First-principles data

compound; symmetry; case; functional; remark; electron affinity χ [eV]; experiment
Sb2O5; C2/c; (110) surface, ending in O over SbO, from the bulk band edges; HSE; -; 5.82; -
La2 S3(100) surface; Pnma, no. 62; S-terminated, with S and LaS beneath, from the bulk band edges; r2SCAN+rVV10; -; 4.81; -
phenakite-type Li2MoO4(21-31) surface; -; Li-terminated, with Li and O beneath, from the bulk band edges; HSE; -; 2.26; -
Br3 Ca1 Rb1(010) surface; Pnma, no. 62; terminated by a half-occupied layer of RbBr, with Br beneath, from the bulk band edges; r2SCAN+rVV10; -; 1.27; -
SiO2; I-43m; (111) surface, ending in half a plane of O over O, from the bulk band edges; r²SCAN; -; 2.87; SiO2 (amorphous): electron affinity 0.9 eV (298 K)
Bi3 Fe1 O6(010) surface; Cmc2_1, no. 36; terminated by 2 O, with O beneath, from the bulk band edges; HSE; -; 3.44; -
nitratine (NaNO3); -; (10-11) slab, terminated by a half-occupied layer of NaO2, with NO beneath, from the bulk band edges; HSE; -; 2.52; -
ordered SnTe0.2Se0.8(130) surface; I4, no. 79; Sn5TeSe4-terminated, with Sn5TeSe4 beneath, from the bulk band edges; HSE; -; 3.65; -
LaErS3; P21/m; (001) surface, ending in S over Er, from the bulk band edges; r²SCAN; 4f levels left out; 4.29; -
Bi1 P1 Sr3(100) surface; Pnma, no. 62; terminated by 2 Sr, with Bi beneath, from the bulk band edges; HSE; -; 1.40; -
B1 P2 Rb3(110) surface; C2/c, no. 15; RbP-terminated, with Rb beneath, from the bulk band edges; HSE; -; 0.77; -
Ag1 Al2 Cu1 Te4(101) surface; I-4, no. 82; Te-terminated, with Al beneath, from the bulk band edges; HSE; -; 3.47; -
F6 Ni1 Pt1(10-14) surface; R-3, no. 148; terminated by a half-occupied layer of F, with a half-occupied layer of F and NiPtF2 beneath, from the bulk band edges; HSE; -; 5.99; -
Cu3 O16 P4 Sn1(100) surface; Pm, no. 6; terminated by 3 O, with Cu beneath, from the bulk band edges; HSE; -; 7.37; -
F6 Pd1 Sr1 Zn1(11-20) surface; P312, no. 149; F-terminated, with F and F beneath, from the bulk band edges; r²SCAN; -; 5.01; -
Cs2KCoF6; Immm; (001) surface, ending in F over 2 Cs, from the bulk band edges; r2SCAN+U; -; 3.84; -
Cu2 Ge1 Mg1 Se4(101) surface; I-42m, no. 121; terminated by a half-occupied layer of Mg, with Se beneath, from the bulk band edges; r²SCAN; -; 4.73; -
HgCdSe2; I-42d; (101) surface, ending in half a plane of Hg over Se and Cd, from the bulk band edges; r2SCAN+rVV10; -; 5.76; -
F2 O3 Te2(01-1) surface; P-1, no. 2; O-terminated, with TeF beneath, from the bulk band edges; r2SCAN+rVV10; -; 3.22; -
Cu2V2O7; Fdd2; (110) surface, ending in 3 O (out of CuVO4) over CuVO (out of CuVO4) and V, from the bulk band edges; HSE; -; 5.38; -
O3 Sc1 Y1(10-10) surface; P6_3/mmc, no. 194; ScO2-terminated, with Y2O2 beneath, from the bulk band edges; r²SCAN; -; 2.04; -
C1 S1 Y2(10-11) surface; R-3m, no. 166; terminated by a half-occupied layer of S, with Y beneath, from the bulk band edges; r²SCAN; -; 3.89; -
F1 Ga1 O4 S1(011) surface; P-1, no. 2; O-terminated, with S beneath, from the bulk band edges; HSE; -; 4.78; -
La3CrWO6S3; P63/m; (11-20) surface, ending in half a plane of La over S, from the bulk band edges; r²SCAN; -; 2.11; -